Computed values

Within r2SCAN+rVV10, the ligand transfer F* + TiCl4 → Cl* + TiFCl3, which hands Cl to a top Ga atom (originally bonded to 5 F) on GaF₃ in amorphous form (1.39 nm² cell) (remark: one site of one small amorphous model; the saddle may be that of another motion) is found to have a Bader charge of the reacting F atom at the transition state of -0.72 e, a Bader charge of the reacting Ga atom at the transition state of 2.06 e, a Bader charge of the reacting Ti atom at the transition state of 2.15 e and a Bader charge of the reacting Cl atom at the transition state of -0.55 e. The reaction F* + H* → HF(g) (recombinative desorption) at the two atoms of one dimer (C-F and C-H) on otherwise H-terminated diamond(001)-(2×1) surface (1.01 nm² cell) was studied in r2SCAN+rVV10, where its Bader charge of the reacting F atom at the transition state equals -0.73 e and its Bader charge of the reacting H atom at the transition state equals 0.46 e.